Crystal & Symmetry & Method & K$_0$ [GPa] \\
\hline
Hf$_5$GaSn$_3$ & No. 193 & DFT-r2SCAN & 124 \\